crystal & symmetry & case & method & remark & result \\
\hline
a-InGaZnO (In:Ga:Zn = 5:1:6) with one O atom replaced by F & - & at an O site with original In–O bond lengths of 2.14, 2.20 and 2.21 Å & HSE06 (relaxed in HSE06) & a learned potential made the glass; not checked against measurements; one site in one model & V_O filling energy per ½F$_2$ (charge 0 vacant, +1 occupied, ε$_F$ at the CBM, negative if energy is released) -4.24 eV; V_O filling energy per ½F$_2$ (charge +2 vacant, +1 occupied, ε$_F$ at the CBM, negative if energy is released) -3.98 eV \\
HfZrO$_4$ & No. 7 & ($\mathrm{H_{i}}$–$\mathrm{V_{Zr}}$) defect complex, polar orthorhombic phase, Hf and Zr in alternate (001) planes, charge -1, C1 symmetry, local vibrational mode: the highest of 3, mainly a stretch of O-H & HSE06 at r2SCAN's lattice & - & harmonic wavenumber ν̃ 3622 cm^-1 \\